Calculated properties

According to transition-state theory on HSE06-D3(BJ)//r²SCAN+rVV10, the reaction O-H* + EtI → O-C2H5* + HI (EtI = iodoethane) on SiOCH, modeled as methylated amorphous SiO2 with 2.8 Si-CH3 and 1.4 OH per nm² (1.45 nm² supercell, gas pressure 10 Pa) (remark: not checked against measurements; one patch of a glass that a learned potential made; the slab may have a lower form) has an Arrhenius activation energy for desorption of the gaseous product at 250 °C of 0.27 eV and a base-10 logarithm of the product desorption rate constant in s⁻¹ at 250 °C of 12.6.